Simulation summary

With r²SCAN+rVV10, we obtain for C2H5O3Re in P21/c a single-crystal elastic constant C44 of 7.0 GPa, a single-crystal elastic constant C55 of 4.3 GPa, a single-crystal elastic constant C66 of 7.9 GPa, a single-crystal elastic constant C15 of -0.8 GPa, a single-crystal elastic constant C25 of 3.2 GPa and a single-crystal elastic constant C35 of -3.1 GPa.

With r2SCAN, we obtain for LaBN2 in P-1 a single-crystal elastic constant C11 of 187 GPa, a single-crystal elastic constant C12 of 105 GPa, a single-crystal elastic constant C13 of 108 GPa, a single-crystal elastic constant C22 of 188 GPa, a single-crystal elastic constant C23 of 74.4 GPa and a single-crystal elastic constant C33 of 277 GPa.

Calculations on GaIrO4 in P21/c with r2SCAN yield a single-crystal elastic constant C11 of 337 GPa, a single-crystal elastic constant C12 of 181 GPa, a single-crystal elastic constant C13 of 164 GPa, a single-crystal elastic constant C22 of 288 GPa, a single-crystal elastic constant C23 of 197 GPa and a single-crystal elastic constant C33 of 454 GPa.

With r²SCAN+rVV10, we obtain for C14H16CuN8O10 in P-1 a single-crystal elastic constant C45 of -11.3 GPa, a single-crystal elastic constant C46 of 1.3 GPa and a single-crystal elastic constant C56 of -2.7 GPa.